Calculated properties

compound	case	method	remark	result
clean C54-TiSi2(001) surface	reaction Si(nPr)(OMe)3 → Si(nPr)(OMe)2* + OMe* (Si(nPr)(OMe)3 = trimethoxy(propyl)silane), 1.57 nm² of surface per supercell	rev-vdW-DF2//r²SCAN+rVV10	r2SCAN+rVV10 missed its lab check on barriers; a lower, reacted state exists; includes a rearrangement of the surface; the slab has a lower form	activation barrier (from the adsorbed state) -0.04 eV
bare amorphous HfO2	etch step PF3(g) → F (on 1 Hf) + PF2 (on 1 O) (PF3 breaking its P-F bond), 1.19 nm² cell	ωB97M-V//r²SCAN+rVV10	not checked against measurements; a lower path may exist; one patch of a glass that a learned potential made	activation barrier (from the adsorbed state) 0.14 eV; transition-state energy (relative to the separated reactants) -0.73 eV; reverse barrier 1.45 eV
otherwise H-passivated Si(110) surface	reaction Si2H6(g) → SiH3* + SiH3* (dissociative adsorption) at two top atoms that surface each other across a trough (bare Si and bare Si), slab model with a 1.25 nm² lateral cell	RPBE//r²SCAN+rVV10	r2SCAN+rVV10 missed its lab check on barriers; a barrierless path may exist	activation barrier (from the adsorbed state) 0.74 eV; transition-state energy (relative to the separated reactants) 0.94 eV; reverse barrier 2.52 eV; overall barrier (largest rise from any state to a later one) 0.94 eV
NH2/NH-terminated amorphous Si3N4 (4.3 NH2/nm², 4.3 NH/nm²)	reaction N-H* + Mo(NtBu)2(NMe2)2 → N-Mo(NtBu)2(NMe2)* + HNMe2 (Mo(NtBu)2(NMe2)2 = bis(tert-butylimido)bis(dimethylamido)molybdenum) at a full inhibitor layer of acetylacetone (enol) (bound by Hacac + NH2* → C5H7O2* + NH3; 3.4 per nm²), less one molecule per cell,, 1.16 nm² of surface per supercell	optB88-vdW//r²SCAN+rVV10	not checked against measurements; crowded by its periodic images; from a constrained structure, not a true saddle; its edge-sharing tetrahedra may be unusually reactive; one patch of a glass that a learned potential made; the slab has a lower form	activation barrier (from the adsorbed state) 3.35 eV